Calculated properties

Formula & Symmetry & Case & Functional & Remark & Result & experiment \\
\hline
HfTiN2 & P-6m2 & - & DFT (r2SCAN) & doubtful & formation energy -1.88 eV per atom & - \\
monoclinic Li2TaNbO6 & C2, no. 5 & +1.5% uniaxial strain parallel to [010] & WC & - & calculated smallest direct gap 3.679 eV & - \\
Al2PAs & P-4m2 & +2.4% biaxial strain in the (001) plane & DFT (PBE) & doubtful & mean electronic relative permittivity 8.986 & - \\
rhombohedral Mn2CoAgSb2 & R3m, no. 160 & -3% uniaxial deformation along [11-20], cell otherwise fixed & vdW-DF-C09 & - & density of states within about 0.2 eV of the Fermi level 0.318 states/eV per atom; spin polarisation near the Fermi level 81.41 %; largest spin moment on one atom 4.014 μB & - \\
cubic LiLaHfTiO6 & F-43m, no. 216 & - & DFT (PBE) & - & formation energy -3.04 eV per atom & - \\
Na2H2OS & Pm & - & DFT (r2SCAN) & - & calculated smallest direct gap 4.064 eV & - \\
CsSnIBr2 perovskite & P4/mmm, no. 123 & -1% uniaxial strain parallel to [110] & DFT-LDA & - & volume 39.6 Å³ per atom & - \\
cubic diamond (carbon) & - & - & GFN1-xTB (tight binding) & - & longitudinal speed of sound in a polycrystal 18.36 km/s; transverse speed of sound in a polycrystal 11.91 km/s; elastic Debye temperature 2195 K & longitudinal speed of sound 18.6 km/s (diamond), transverse speed of sound 12.31 km/s (cubic, 298 K, quasi-isotropic), Debye temperature 1860 K (diamond) \\